DFT results

Calculations on BeCaSnSiP4 [I-4] with MGGAC (remark: doubtful) yield a hole mass (harmonic mean over directions) of 0.686 m_e.
Calculations on tetragonal Cs₂MgI₂Br₂ [No. 139] with r2SCAN+D3(BJ)-ATM yield a hole mass (harmonic mean over directions) of 1.543 m_e, a highest zone-centre vibration of the computed cell of 192.4 cm⁻¹ and an energy of mixing from Cs2MgBr4 and Cs2MgI4 in the I4/mmm structure of -24.93 meV/atom.
With DFT-LDA, we obtain for rhombohedral In₂PbBr₆ [No. 146] a hole mass (harmonic mean over directions) of 0.931 m_e, a shear modulus (Hill average) of 5.27 GPa, a Young's modulus (Hill average) of 13.60 GPa, an elastic constant C11 of 19.68 GPa and an elastic constant C12 of 6.14 GPa.
Calculations on TiGe2O6 [P-31m] with LDA (VWN) yield a hole mass (harmonic mean over directions) of 1.059 m_e.
With r2SCAN+rVV10, we obtain for ZnCdO4 [P21/c] a hole mass (harmonic mean over directions) of 1.136 m_e and an energy of mixing from ZnO2 and CdO2 in the Pa-3 structure of 24.11 meV/atom.
Calculations on tetragonal Li₂RaSnSe₄ [No. 121] with PBEsol+SOC yield a hole mass (harmonic mean over directions) of 0.804 m_e.
Calculations on YCuSnSe3 [Ama2] with r²SCAN yield a hole mass (harmonic mean over directions) of 1.108 m_e, a shear modulus (Hill average) of 19.38 GPa, a Young's modulus (Hill average) of 49.65 GPa, a highest zone-centre vibration of the computed cell of 205.4 cm⁻¹, a Poisson's ratio (Hill average) of 0.281 and a longitudinal speed of sound in a polycrystal of 3.340 km/s.
Calculations on monoclinic Cs₂LaBiSe₄ [No. 10] with r2SCAN+D4 yield a hole mass (harmonic mean over directions) of 0.580 m_e.
With r2SCAN+rVV10, we obtain for monoclinic PbSn₄O₉ [No. 5] a hole mass (harmonic mean over directions) of 1.924 m_e.
With r²SCAN, we obtain for trigonal RbCdInI₆ [No. 149] a hole mass (harmonic mean over directions) of 1.226 m_e.
Calculations on orthorhombic In₃Ga₃PAs₅ [No. 25] with mTASK yield a hole mass (harmonic mean over directions) of 0.135 m_e.
Calculations on Cu2CdGeS4 [I-42m] with DFT-LDA yield a hole mass (harmonic mean over directions) of 0.196 m_e.
With AM05, we obtain for Rb2AuAs [Cmcm] a hole mass (harmonic mean over directions) of 1.260 m_e.
Calculations on Sr4CdPbP2As2 [Pm] with DFT-LDA (remark: doubtful: the gap is so narrow that the bands may be inverted) yield a hole mass (harmonic mean over directions) of 0.251 m_e.
With DFT-LDA, we obtain for tetragonal KLiMgS₂ [No. 119] a hole mass (harmonic mean over directions) of 1.166 m_e.
Calculations on MgGeO3 [C2/m] with MN12-L (remark: doubtful) yield a hole mass (harmonic mean over directions) of 1.151 m_e.
With DFT-LDA, we obtain for monoclinic SrBiSe₃ [No. 12] a hole mass (harmonic mean over directions) of 0.317 m_e.
With GGA-PBEsol, we obtain for trigonal Cs₂KCl₃ [No. 164] (remark: doubtful) a hole mass (harmonic mean over directions) of 1.727 m_e.
Calculations on tetragonal MgAg₂GeSe₄ [No. 82] with GGA-PBEsol yield a hole mass (harmonic mean over directions) of 0.185 m_e, a shear modulus (Hill average) of 14.52 GPa, a Young's modulus (Hill average) of 40.01 GPa, an elastic constant C11 of 66.68 GPa and an elastic constant C12 of 48.86 GPa.
With MS1, we obtain for monoclinic Ga₂Al₂PSb₂As [No. 5] a hole mass (harmonic mean over directions) of 0.232 m_e and an energy of mixing from Ga2Al2PAs3 and Ga2Al2PSb3 in the Fmm2 structure of 6.552 meV/atom.
With rMGGAC, we obtain for Ca2GaNbO6 [I4/m] (remark: doubtful) a hole mass (harmonic mean over directions) of 2.031 m_e.
With HLE17, we obtain for tetragonal NaIn₃Sb₂Te₂ [No. 115] a hole mass (harmonic mean over directions) of 0.206 m_e.
With r²SCAN, we obtain for trigonal Na₆OPo₂ [No. 164] a hole mass (harmonic mean over directions) of 0.930 m_e.
With GGA-PBEsol, we obtain for orthorhombic InGa₄P₃As₂ [No. 44] a hole mass (harmonic mean over directions) of 0.139 m_e.
With DFT-LDA, we obtain for CsRbS [P63/mmc] (remark: doubtful) a hole mass (harmonic mean over directions) of 0.629 m_e.
Calculations on rhombohedral RbK₂Cu₃As₂ [No. 166] with DFT-LDA yield a hole mass (harmonic mean over directions) of 0.597 m_e, a shear modulus (Hill average) of 16.47 GPa, a Young's modulus (Hill average) of 42.31 GPa, an elastic constant C11 of 53.43 GPa, an elastic constant C12 of 18.57 GPa and an elastic constant C13 of 23.37 GPa.
With GGA-PBEsol, we obtain for ScInAl2O6 [P-3m1] a hole mass (harmonic mean over directions) of 1.566 m_e, a shear modulus (Hill average) of 96.96 GPa, a Young's modulus (Hill average) of 250.5 GPa, an elastic constant C11 of 310.9 GPa and an elastic constant C12 of 150.3 GPa.
Calculations on tetragonal MgY₂SiO₆ [No. 87] with r²SCAN (remark: doubtful) yield a hole mass (harmonic mean over directions) of 2.344 m_e.
Calculations on trigonal RbCdYF₆ [No. 149] with GGA-PBEsol (remark: doubtful) yield a hole mass (harmonic mean over directions) of 8.206 m_e.
Calculations on orthorhombic BaSrBiInS₅ [No. 36] with GGA-PBEsol yield a hole mass (harmonic mean over directions) of 0.772 m_e, a shear modulus (Hill average) of 22.83 GPa, a Young's modulus (Hill average) of 58.71 GPa, a highest zone-centre vibration of the computed cell of 343.1 cm⁻¹, an energy of mixing from Ba2BiInS5 and Sr2BiInS5 in the Cmc21 structure of 1.099 meV/atom and a Poisson's ratio (Hill average) of 0.286.
Calculations on orthorhombic GeSn₂SiO₈ [No. 35] with DFT-LDA yield a hole mass (harmonic mean over directions) of 1.489 m_e.
Calculations on rhombohedral Be₂HgZnS₄ [No. 160] with r²SCAN yield a hole mass (harmonic mean over directions) of 0.678 m_e.